α-cristobalite SiO2(101) with 4.9 single silanols per nm², In atom (in CH5InN; bonded to N and C, and to 2 O of the surface) of the adsorbed product of the step O-InMe2* + NH3 → O-InMe(NH2)* + CH4 (earlier: InMe3 binds at O-H and loses Me as CH4), coverage 0.61 per nm² | r2SCAN ΔSCF on r2SCAN+rVV10 geometries (remark: its lab check passed, but had no case like this; its calibration, in a metal, may not carry over; the product may have lower forms) | BE(In 3d5/2) relative to E_vac of the surface prior to adsorption (single-line experimental calibration) 451.15 eV
W(110) with one threefold-site O atom per two top-layer W atoms (2×1 periodicity), In atom (in C2H6In; bonded to 2 C, and to 3 W of the surface) of the adsorbed product of the step InMe3 → InMe2* + Me*, 0.88 nm⁻² coverage | PBEsol ΔSCF on r2SCAN+rVV10 geometries (remark: its lab check passed, but had no case like this; its calibration, in a metal, may not carry over; the product may have lower forms) | In 3d5/2 BE (vs. E_F, one-point calibration to experiment) 444.02 eV
bare, unpassivated (110) InP, surface In atom (bonded to 3 P, and to O of the adsorbate; 0.5 Å below the adsorbate-free surface's top heavy atom; one of 2 alike) beside intact adsorbed MoO2Cl2, 0.68 nm⁻² coverage | HSE06 ΔSCF on r2SCAN+rVV10 geometries (remark: its lab check passed, but had no case like this; its calibration, in a metal, may not carry over) | BE(In 3d5/2) relative to E_vac of the surface prior to adsorption (single-line experimental calibration) 449.25 eV
O-terminated TiN(111) (1 ML of O on the sites of the next N layer, with H on one third of the O atoms), In atom (in C2H6In; bonded to 2 C, and to 2 O of the surface) of the adsorbed product of the step O-H* + InMe3 → O-InMe2* + CH4, 1.08 nm⁻² coverage | PBEsol ΔSCF on r2SCAN+rVV10 geometries (remark: its lab check passed, but had no case like this; an idealized termination; its calibration, in a metal, may not carry over; the product may have lower forms) | In 3d5/2 BE (vs. E_F, one-point calibration to experiment) 445.06 eV
InGaZnO4 (amorphous, 6.9 surface OH per nm²), In atom (in C5H8InO3; bonded to 3 O, and to 3 O of the surface) of the adsorbed product of the step O-In(acac)2* + H2O → O-In(OH)(acac)* + Hacac (earlier: In(acac)3 binds at O-H and loses acac as Hacac), 0.86 nm⁻² coverage | r2SCAN ΔSCF on r2SCAN+rVV10 geometries (remark: its lab check passed, but had no case like this; one small patch, and a learned potential made the glass; the surface is metastable, as it has a lower form; its calibration, in a metal, may not carry over; the product may have lower forms) | BE(In 3d5/2) relative to E_vac of the surface prior to adsorption (single-line experimental calibration) 449.19 eV
hydroxylated wurtzite ZnO(0001), with 5.6 bridging OH per nm², In atom (in C10H14InO4; bonded to 4 O, and to 2 O of the surface) of the adsorbed product of the step O-H* + In(acac)3 → O-In(acac)2* + Hacac, coverage 0.92 per nm² | PBEsol ΔSCF on r2SCAN+rVV10 geometries (remark: its lab check passed, but had no case like this; the slab has an unscreened polarization field; the slab's own field lowers the top's lines by roughly 0.2 eV against the substrate's; its calibration, in a metal, may not carry over; the product may have lower forms) | BE(In 3d5/2) relative to E_vac of the surface prior to adsorption (single-line experimental calibration) 447.66 eV
bare bixbyite In2O3(111), surface In atom (bonded to 5 O, and to Cl of the adsorbate; 0.9 Å below the adsorbate-free surface's top heavy atom) beside intact adsorbed HfCl4, coverage 0.56 per nm² | r2SCAN ΔSCF on r2SCAN+rVV10 geometries (remark: its lab check passed, but had no case like this; partly dissociated, with a bond stretched by over 18%; its calibration, in a metal, may not carry over; at best metastable, as a reacted form is lower) | BE(In 3d5/2) relative to E_vac of the surface prior to adsorption (single-line experimental calibration) 449.58 eV